crystal & space group & system & functional & remark & result & expt. \\
\hline
GeCu$_2$O$_4$ & C2/c & B$_\text{Ge}$, site fraction 1/4 & DFT-PBEsol & doubtful: it relaxed to a cell whose proportions differ from the given one's by over 8% & net spin moment of the cell 0.017 μB; largest spin moment on one atom 0.452 μB & - \\
In$_5$AlP$_5$Sb & P3m1 & V$_\text{Al}^{0}$, 48-atom cell, μ$_i$ = μ$_i$(pure element) & mBEEF & doubtful: it includes the strain energy of another functional's geometry & formation energy 4.1 eV & - \\
SrNiSi$_2$(11$\bar{2}$0) slab & R3m & d$_{slab}$ = 9.7 Å & DFT-r2SCAN & - & mean distance to the nearest neighbour 2.501 Å; distance between the film's outermost nuclei 8.466 Å; shortest distance between two atoms 2.249 Å & - \\
TaNb$_2$Mo$_3$ & Cmm2 & - & HISS & - & theoretical band gap 0.0 eV & - \\
Hg$_3$Zn$_2$Te$_5$ & R3m & - & DFT-HSE06 & - & lattice constant a 4.524 Å; lattice constant c 55.46 Å; density 6.947 g/cm³; mean distance to the nearest neighbour 2.735 Å; shortest distance between two atoms 2.660 Å & - \\
Ta$_2$W$_3$Al$_6$ & Amm2 & - & revTPSS & - & density of states within about 0.4 eV of the Fermi level 0.476 states/eV per atom & - \\
SrTiVO$_5$ & C2/c & Vac$_\text{O}^{0}$ (site 3 of 3), calculated in a cell of 32 atoms & DFT-r2SCAN & doubtful: differences from other cells or methods may come from unequal k-meshes, smearings or other settings & largest spin moment on one atom 1.278 μB & - \\
Sr$_8$MgIn$_2$ & Immm & - & DFT-PBEsol & - & bulk modulus 18 GPa & - \\
Fe$_2$Pt$_4$Ni$_3$ & C2/m & V$_\text{Ni}^{0}$ (next to 4 Fe and 8 Pt), 36-atom cell, μ$_i$ = μ$_i$(pure element) & DFT-HSE06 & doubtful: it includes the strain energy of another functional's geometry & formation energy 1.4 eV & - \\
Ca$_2$Au$_3$InGa$_4$ & P$\bar{4}$m2 & Ca$_\text{i}^{0}$, 30-atom cell, μ$_i$ = μ$_i$(pure element) & vdW-DF & doubtful: it includes the strain energy of another functional's geometry & formation energy 1.8 eV & - \\
BaAgAl$_3$ & I4mm & Ag$_\text{Al}^{0}$ (5-fold site), calculated in a cell of 25 atoms & DFT-r2SCAN & - & mean outward shift of the defect site's first shell of neighbours 0.307 Å; largest shift of a host atom 0.406 Å & - \\
hexagonal Laves phase ZrV$_2$ & - & - & HSE12s & - & theoretical band gap 0.0 eV & ZrV2 (Fd-3m): band gap = 0 eV (a metal, no gap) \\
orthorhombic ZnSiN2 & Pna21 & Ni substituting for Zn, 1 in 8 & EV93 & - & net spin moment of the cell 1.998 μB; largest spin moment on one atom 1.493 μB & - \\
Na$_2$TaBiO$_6$ & R3 & Cd$_\text{Na}$ (site 2 of 2), site fraction 1/8 & rSCAN & doubtful: it includes the strain energy of another functional's geometry & substitution energy 1.1 eV & - \\
V$_{15}$Ru & Pm$\bar{3}$m & Cr$_\text{V}$ (site 4 of 4), site fraction 1/30 & DFT-HSE06 & doubtful: it includes the strain energy of another functional's geometry & substitution energy 0.8 eV & - \\
TaNi$_3$(0001) slab & P6$_3$/mmc & d$_{slab}$ = 8.5 Å & r2SCAN+rVV10 & - & work function 5.0 eV & - \\
Zr$_2$Ru$_3$PdSi$_3$(110) slab & Amm2 & d$_{slab}$ = 3.5 Å & WC & doubtful & density of states within about 0.2 eV of the Fermi level 0.733 states/eV per atom & - \\
ZrPtIn & F$\bar{4}$3m & V$_\text{Pt}^{0}$, calculated in a cell of 24 atoms & PBEsol+SOC & - & density of states within about 0.4 eV of the Fermi level 1.045 states/eV per atom & - \\
Y5Ir2Pb & Fmmm & Ti substituting for Y (3-fold site), 1 in 20 & DFT-r2SCAN & - & density of states within about 0.4 eV of the Fermi level 0.904 states/eV per atom & - \\
YSi$_2$ (yttrium disilicide) & P6/mmm & - & DFT-HSE06 & - & density of states within about 0.4 eV of the Fermi level 0.465 states/eV per atom & - \\
1T-palladium diselenide & - & - & DFT-HSE06 & - & density of states within about 0.2 eV of the Fermi level 0.297 states/eV per atom; mean Fermi velocity 5.321 10⁵ m/s & - \\
CoNi$_3$Cu$_2$Al$_6$ & Amm2 & V$_\text{Ni}^{0}$ (site 1 of 3), 24-atom cell, μ$_i$ = μ$_i$(pure element) & MS-PBEl & doubtful: it includes the strain energy of another functional's geometry & formation energy 1.4 eV & - \\
KPbF2Br & Cmcm & (100) surface, 5.9 Å film & vdW-DF-cx & doubtful: it includes the strain energy of another functional's geometry & surface energy 0.5 J/m2 & - \\
Sm-type metallic lithium(0001) slab & - & d$_{slab}$ = 14.9 Å & vdW-DF & - & work function 2.6 eV & Li (Im-3m): work function = 3 eV \\